First-principles data

Q: What does DD-r²SCANH+SOC give for MgLa2SiO6 (space group I4/m)?
A: The computed band gap E<sub>g</sub> is 5.82 eV.

Q: What does optB86b-vdW give for Mg<sub>4</sub>Hg<sub>2</sub>Te<sub>3</sub>S<sub>3</sub> (space group P1, #1)?
A: The computed band gap E<sub>g</sub> is 1.04 eV.

Q: What does MACE-MPA-0 (machine-learned potential) give for Na<sub>2</sub>PdPtP<sub>2</sub>S<sub>8</sub> (space group Fmmm, #69)?
A: The V/N is 24.4 A^3/atom.

Task: estimate the PET-OMAD-S (machine-learned potential) result for Nb<sub>2</sub>CSi (space group P6<sub>3</sub>/mmc, #194) (remark: without LO-TO splitting).
Answer: maximum zone-center phonon frequency (no LO-TO splitting) 612 cm-1

Task: estimate the HSE06 result for Cu<sub>3</sub>In (space group I4/mmm, #139) (remark: without LO-TO splitting).
Answer: maximum zone-center phonon frequency (no LO-TO splitting) 200 cm-1

Q: What does EV93 give for BaAgP (space group P63/mmc)?
A: The computed minimum vertical band gap is 0.815 eV.

Task: estimate the PET-OMat-S (machine-learned potential) result for Cs2AsBr5 (space group I4mm).
Answer: bulk modulus K 7 GPa

Q: What does r2SCAN give for YAuSTe (space group R-3m, #166)?
A: The computed minimum vertical band gap is 1.709 eV.

Task: estimate the PET-MAD-S 1.6 (machine-learned potential) result for Zn<sub>2</sub>Sn<sub>2</sub>AsBiSb<sub>2</sub> (space group C2, #5) (remark: without LO-TO splitting).
Answer: maximum zone-center phonon frequency (no LO-TO splitting) 226 cm-1

Q: What does PET-MAD-S 1.6+D3(BJ) (machine-learned potential) give for Sc2AsPSe8 (space group P1)?
A: The V/N is 25.4 A^3/atom.

Q: What does PBEsol give for Cs<sub>2</sub>B<sub>2</sub>ZrO<sub>6</sub> (space group R-3m, #166) (remark: doubtful: it relaxed to a cell whose proportions differ from the given one's by over 8%)?
A: The second-order elastic constant C<sub>13</sub> is 21.64 GPa, the second-order elastic constant C<sub>33</sub> is 22.73 GPa, the second-order elastic constant C<sub>44</sub> is 20.52 GPa, the ν<sub>H</sub> is 0.207, the polycrystalline longitudinal sound velocity is 4.411 km s⁻¹ and the S-wave velocity of the polycrystalline material is 2.681 km s⁻¹.

Q: What does SOGGA11 give for ScTiAg<sub>4</sub>Al<sub>2</sub> (space group P4/mmm, #123)?
A: The E<sub>form</sub> is -0.21 eV atom⁻¹.

Task: estimate the HSE06 result for Ga<sub>7</sub>P<sub>2</sub>As<sub>4</sub>Sb (space group R3m, #160).
Answer: V/N 23.0 A^3/atom

Task: estimate the LDA result for TaRh<sub>2</sub> (space group P6<sub>3</sub>/mmc, #194).
Answer: electronic density of states near the Fermi level (within about 0.2 eV) 0.886 states/eV per atom

Task: estimate the MACE-MPA-0 (machine-learned potential) result for In<sub>3</sub>AlAsSb<sub>3</sub> (space group Pm, #6).
Answer: VRH shear modulus G 18.93 GPa, Young's modulus E in the Hill approximation 49.79 GPa, ν<sub>H</sub> 0.315, empirical-model Hv 2.859 GPa, polycrystalline longitudinal sound velocity 3.694 km s⁻¹ and S-wave velocity of the polycrystalline material 1.920 km s⁻¹

Q: What does vdW-DF3-opt1 give for ordered Sn<sub>0.5</sub>Ge<sub>3.5</sub>C (space group I-4m2, #119) ((100) plane strained biaxially by +2%) (remark: doubtful)?
A: The electronic density of states near the Fermi level (within about 0.2 eV) is 0.243 states/eV per atom.